r2SCAN meta-GGA run on Al2Si2O7 (space group Fd-3m) finished: volume = 8.3 Å³/atom